Calculated properties

Task: estimate the r²SCAN+rVV10 result for the reaction N-H* + Hf(MeCp)2Me(OMe) → N-Hf(MeCp)2Me* + MeOH (with that N pulled off the surface, so that the unit has no bond to the surface; Hf(MeCp)2Me(OMe) = methoxo(methyl)bis(methylcyclopentadienyl)hafnium) on NH2/NH3-terminated AlN(0001), with NH2 on 3/4 and NH3 on 1/4 of the topmost Al atoms (1.00 nm² surface unit cell) (remark: this method missed its lab check on barriers; a higher saddle may lie on the way; the polar slab has an unscreened field).
Answer: energy barrier with respect to the adsorbed state 2.49 eV and transition-state energy relative to the separated reactants 1.67 eV

Q: What does r²SCAN+rVV10 give for the reaction Zr* + pyridine(g) → Zr(py)* (py = pyridine) at a top Zr atom (originally bonded to already come out onto the surface, 6.4 Å from its site, and has 6 F) on fluorinated (-111)-oriented slab of monoclinic ZrO2 with 18.0 × 10¹⁴ fluorine atoms per cm² (with surface reconstruction, 1.33 nm² surface cell) (remark: not checked against measurements; includes a rearrangement of the surface; the surface has many rebuilt forms, and lower ones may exist; the surface is metastable, as it has a lower form)?
A: The reaction energy of ligand uptake is -1.74 eV.

Task: estimate the HSE06 on r²SCAN geometries result for a Ga atom (bonded to 4 O; 3.72 Å from the defect) at an O vacancy (charge 0; the missing O was bonded to 1 Ga and 2 Zn; nearest metals Ga at 1.4 Å, Zn at 1.8 Å, Zn at 1.9 Å, Ga at 2.9 Å and Ga at 3.0 Å) in amorphous InGaZnO4 (cooled at 3 K/ps) (remark: such values missed their lab check; a learned potential made the glass).
Answer: quadrupole interaction constant C_Q of the ⁷¹Ga nucleus -10.6 MHz

Q: What does RPBE//rev-vdW-DF2 give for an adlayer of CH2CHCH2 on Si-terminated PtSi(011) (axes b < a < c) (1.58 nm² cell) (remark: not checked against measurements)?
A: The integral formation energy per adsorbate at 0.6 nm⁻², CH4(g)/H2(g) references is 2.68 eV, the integral formation energy per adsorbate at 1.9 nm⁻², CH4(g)/H2(g) references is 2.72 eV, the integral formation energy per adsorbate at 2.5 nm⁻², CH4(g)/H2(g) references is 2.75 eV, the integral formation energy per adsorbate at 3.2 nm⁻², CH4(g)/H2(g) references is 2.84 eV, the integral formation energy per adsorbate at 3.8 nm⁻², CH4(g)/H2(g) references is 2.90 eV and the integral formation energy per adsorbate at 5.1 nm⁻², CH4(g)/H2(g) references is 3.03 eV.

Q: What does r²SCAN give for chlorine replacing carbon adjacent to nitrogen replacing carbon in 4H-SiC (4H polytype, charge 0, on the C site with 4 Si at 1.88 to 1.90 Å, atom: Si with 1 N at 1.78 Å, 2 C at 1.88 Å and 1 Si at 2.33 Å, 1.8 Å from the defect)?
A: The QTAIM atomic charge of Si in the ground state is 2.00 e and the defect-induced change in the Bader charge on silicon is -0.74 e.

Q: What does transition-state theory on ωB97M(2)//PBE0-D3(BJ) give for the gas-phase reaction InH2(OH) → InH + H2O (remark: not checked against measurements)?
A: The log10 of the high-pressure-limit rate constant in s⁻¹ at 200 °C is -8.0, the log10 of the high-pressure-limit rate constant in s⁻¹ at 300 °C is -4.2 and the log10 of the high-pressure-limit rate constant in s⁻¹ at 400 °C is -1.6.

Task: estimate the HSE06-D3(BJ)//r²SCAN+rVV10 result for the etch step (*Si)3SiF + HF(g) + NH3(g) → (*Si)2SiF2 + *SiH + NH3(g) (HF breaking the Si-Si back bond, with NH3 as the proton's relay) on Si(111) with one H on each top Si atom (surface unit cell of 1.15 nm²) (remark: r2SCAN+rVV10 missed its lab check on barriers; a higher saddle may lie on the way; the saddle covers only a later part of the step).
Answer: reaction barrier with respect to the adsorbed reactant 1.70 eV and transition-state energy relative to the separated reactants 0.78 eV

Task: estimate the HSE06 on r²SCAN geometries result for an O atom (bonded to 1 In, 1 Ga and 1 Zn; 3.64 Å from the defect) at interstitial H (charge -1; as a hydroxyl; nearest metals Ga at 2.4 Å, In at 2.5 Å, Ga at 2.8 Å, Ga at 2.9 Å and In at 3.0 Å) in a-InGaZnO (In:Ga:Zn = 1:2:1) (remark: such values missed their lab check; a learned potential made the glass; it may ionize in a larger cell; metals trap two of the electrons, and in HSE06 such forms are almost never as stable as charge +1; includes a lasting rearrangement of the glass; the sign means little, as η is near 1).
Answer: C_Q(¹⁷O) 5.33 MHz